Bi2MgHfO6 (R3) was studied in hybrid DFT (HSE06), where its high-frequency dielectric constant equals 4.91, its refractive index n equals 2.22, its optical birefringence equals 0.046, its below-gap reflectance equals 0.143 and its electronic polarizability volume equals 18.3 Å³ per formula unit. Within DFT (r2SCAN), YSbF8 (P21/m) is found to have a high-frequency dielectric constant of 2.23, an ionic part of the relative permittivity of 3.78, a refractive index n of 1.49, an optical birefringence of 0.043, a below-gap reflectance of 0.039 and an electronic polarizability volume of 9.40 Å³ per formula unit. Experiment gives LiInSe2 (Pna21) a refractive index of 2.6035 (single crystal, at 500 nm, greatest principal value, as-grown crystal, n_Z). chalcopyrite lithium selenoindate (I-42d) was studied in r2SCAN and r2SCAN+rVV10, where its high-frequency dielectric constant equals 5.37, its ionic part of the relative permittivity equals 2.85, its refractive index n equals 2.32, its optical birefringence equals 0.071, its below-gap reflectance equals 0.158 and its electronic polarizability volume equals 14.6 Å³ per formula unit. Within DFT (r2SCAN), CaSnV2O8 (C2/m) is found to have a high-frequency dielectric constant of 3.55, an ionic part of the relative permittivity of 5.07, a refractive index n of 1.88, an optical birefringence of 0.083, a below-gap reflectance of 0.094 and an electronic polarizability volume of 18.6 Å³ per formula unit. Sr3Al2As4 (C2/c) was studied in hybrid DFT (HSE06), where its high-frequency dielectric constant equals 7.88, its refractive index n equals 2.81, its optical birefringence equals 0.137, its below-gap reflectance equals 0.225 and its electronic polarizability volume equals 39.9 Å³ per formula unit. Mg4MnS5 (C2/m) was studied in hybrid DFT (HSE06), where its high-frequency dielectric constant equals 5.30, its refractive index n equals 2.30, its optical birefringence equals 0.005, its below-gap reflectance equals 0.156 and its electronic polarizability volume equals 24.8 Å³ per formula unit. Er2CuGe4O12 (P-1) was studied in r2SCAN and HSE06, where its high-frequency dielectric constant equals 3.23, its ionic part of the relative permittivity equals 4.97, its refractive index n equals 1.80, its optical birefringence equals 0.069, its below-gap reflectance equals 0.081 and its electronic polarizability volume equals 25.1 Å³ per formula unit. Within hybrid DFT (HSE06), CaLaCrTaO6 (Pc) is found to have a high-frequency dielectric constant of 4.39, a refractive index n of 2.10, an optical birefringence of 0.027, a below-gap reflectance of 0.125 and an electronic polarizability volume of 16.3 Å³ per formula unit. Within r2SCAN and HSE06, Ruddlesden–Popper Na2Gd2Ti3O10 (remark: has imaginary modes) is found to have a high-frequency dielectric constant of 4.28, a refractive index n of 2.07, an optical birefringence of 0.113, a below-gap reflectance of 0.121, an electronic polarizability volume of 25.5 Å³ per formula unit and an ω_LO,max of 913 cm⁻¹. Within hybrid DFT (HSE06), K2Ca2(CO3)3 (R3) is found to have a high-frequency dielectric constant of 2.43, a refractive index n of 1.56, an optical birefringence of 0.017, a below-gap reflectance of 0.048 and an electronic polarizability volume of 16.3 Å³ per formula unit. MgNi4O8 (R-3m) was studied in hybrid DFT (HSE06), where its high-frequency dielectric constant equals 6.60, its refractive index n equals 2.57, its optical birefringence equals 1.106, its below-gap reflectance equals 0.193 and its electronic polarizability volume equals 21.0 Å³ per formula unit. Within hybrid DFT (HSE06), YScV2O8 (I-4m2) is found to have a high-frequency dielectric constant of 4.04, a refractive index n of 2.01, an optical birefringence of 0.187, a below-gap reflectance of 0.113 and an electronic polarizability volume of 18.1 Å³ per formula unit. Within DFT (r2SCAN), Ba3Ti3O6(BO3)2 (P-62m) (remark: has imaginary modes) is found to have a high-frequency dielectric constant of 4.59, a refractive index n of 2.14, an optical birefringence of 0.176, a below-gap reflectance of 0.132, an electronic polarizability volume of 33.3 Å³ per formula unit and an ω_LO,max of 1375 cm⁻¹. calcium hafnium oxide (P4mm) was studied in hybrid DFT (HSE06), where its high-frequency dielectric constant equals 3.67, its refractive index n equals 1.92, its optical birefringence equals 0.026, its below-gap reflectance equals 0.099 and its electronic polarizability volume equals 7.78 Å³ per formula unit. Hf7TiO16 (P-1) was studied in hybrid DFT (HSE06), where its high-frequency dielectric constant equals 4.47, its refractive index n equals 2.11, its optical birefringence equals 0.079, its below-gap reflectance equals 0.128 and its electronic polarizability volume equals 34.8 Å³ per formula unit. Experiment gives SnS2 (P-3m1) an electronic permittivity of 5.7 (along c, infrared reflectivity), a refractive index of 2.16 (at 589 nm, least principal value) and a size of the birefringence of 0.69 (CdI2 type, single crystal, at 690 nm). Within r2SCAN and r2SCAN+rVV10, 1T-stannic sulfide is found to have a high-frequency dielectric constant of 6.72, an ionic part of the relative permittivity of 6.43, a refractive index n of 2.59, an optical birefringence of 0.462, a below-gap reflectance of 0.197 and an electronic polarizability volume of 10.8 Å³ per formula unit.